DFT results

crystal; space group; system; functional; work function Φ [eV]
Cu3Au-type Pt3In; -; (110) surface plane, terminated by 2 Pt, with PtIn beneath; r²SCAN; 4.75
tetragonal Ir2ZnB2; I4/mmm, #139; (101) surface plane, terminated by a half layer of Zn, with B beneath; r²SCAN; 4.72
monoclinic Ca2Ir2Si; C2/c, #15; (001) surface plane, Si-terminated, with Ca beneath; r²SCAN; 3.45
Sr2Rh4Sn3Sb; P-4m2; (001) surface, ending in half a plane of Sr over Rh; r²SCAN; 2.45
GdCoC; P42/mmc; (100) surface, ending in Gd2C over Co2C; r²SCAN; 3.39
rhombohedral Y8Ge3AsTe4; R-3m, #166; (10-11) surface plane, terminated by 2 Y, with Ge2Te2 beneath; r2SCAN+rVV10; 2.07
Dy2CuGe6; Amm2; (001) surface, ending in Dy over Ge; r²SCAN; 2.49
hexagonal Zr3Co2CuAl3; P-62m, #189; (11-21) surface plane, terminated by 2 Co, with 2 Zr beneath; r²SCAN; 3.98
orthorhombic CrNiB3; Cmcm, #63; (110) surface plane, terminated by a half layer of Cr, with a half layer of Cr and Ni beneath; r²SCAN; 4.78
Ta4VMn5; P4/mmm; (100) surface, ending in Ta4V over 5 Mn; r²SCAN; 4.28
tetragonal YNi4Al8; I4/mmm, #139; (101) surface plane, terminated by a half layer of Al, with Al and Ni2Al2 beneath; r²SCAN; 4.30
orthorhombic Fe7Co; Immm, #71; (013) surface plane, Fe-terminated, with Fe, Fe, Fe and Co beneath; r²SCAN; 3.83